## β-silicon nitride [P6<sub>3</sub>/m], Ta at the Si position, net charge +1 e
r²SCAN results
Bader atomic charge at a single N site (distance to defect centre: 3.4 Å): -2.31 e